Crystal & Symmetry & Case & Functional & IP [eV] \\
\hline
rhombohedral GeAs2Te4 & R-3m & (0001) facet & r2SCAN+rVV10 & 4.89 \\
monoclinic K4TaNb3O8F8 & P2/c & (001) facet & r²SCAN & 4.89 \\